crystal  symmetry  case  theory  remark  result
niccolite (nickel arsenide)  -  -  GGA-PBE  -  DOS within ~0.2 eV of EF 0.593 states/eV per atom
ordered GaP0.5Sb0.5  P4/mmm  using the In2PSb cell parameters  MS2  -  DOS within ~0.2 eV of EF 0.674 states/eV per atom; average band velocity magnitude at EF 7.056 10⁵ m/s
ordered Sn0.5Ge0.5  Pmm2  [010] axis strained uniaxially by -1%  GGA-PBE  doubtful  DOS within ~0.2 eV of EF 0.096 states/eV per atom
osbornite (titanium mononitride)  -  -  rSCAN  -  DOS within ~0.2 eV of EF 0.409 states/eV per atom; average band velocity magnitude at EF 7.275 10⁵ m/s